Computed values

[HSE06+D3(BJ)] 4H-niobium diselenide (P-6m2), point defect Zn_Nb (site 1 of 3), dopant: Zn, 6.25% (remark: doubtful: the cell isn't fully relaxed): density of states within about 0.4 eV of the Fermi energy = 0.457 states/eV per atom